First-principles data

the surface reaction CH2CHCO(ads) + O(ads) → CHCHCO(ads) + OH(ads) on Co(0001) was studied in harmonic transition-state theory on rev-vdW-DF2 (remark: this method missed its lab check on barriers), where its log₁₀(k1/s⁻¹), forward step, per site with θ = 1 for each adsorbed reactant, T = 200 °C equals 2.6, its log₁₀(k1/s⁻¹), forward step, per site with θ = 1 for each adsorbed reactant, T = 300 °C equals 4.5, its log₁₀(k1/s⁻¹), forward step, per site with θ = 1 for each adsorbed reactant, T = 400 °C equals 5.8 and its base-10 logarithm of the per-site reverse rate constant in s⁻¹ at 300 °C and unit coverages equals 5.5.